Computed values

Zn7Se2S4Te (Cm, monoclinic) by PBEsol+D3(BJ) (remark: doubtful: it includes the strain energy of another functional's geometry) → mixing energy relative to Zn7Se6Te and Zn7S6Te in the Imm2 structure 4.050 meV/atom
Zn7Se4S2Te (Cm, monoclinic) by optB88-vdW (remark: doubtful: it includes the strain energy of another functional's geometry) → mixing energy relative to Zn7Se6Te and Zn7S6Te in the Imm2 structure 3.590 meV/atom